formula; symmetry; system; theory; remark; reciprocal of the direction-averaged inverse hole effective mass [m0]
KH2PO3S; Cm; +1% biaxial strain in the (010) plane, other dimensions held; optB88-vdW; doubtful; 6.589
monoclinic ScGa4Al3N8; Pm; -; LDA; -; 0.783